First-principles data

Cl_O in a-InGaZnO4 (cooling rate 3 K/ps) by DFT-HSE06 (remark: a learned potential made the glass; not checked against measurements) → standard deviation over sites of the reaction energy of filling the O vacancy (from ½Cl2, charge 0 when empty and +1 when filled, Fermi level at the conduction band minimum) 0.58 eV, standard deviation over sites of the reaction energy of filling the O vacancy (from ½Cl2, charge +2 when empty and +1 when filled, Fermi level at the conduction band minimum) 0.72 eV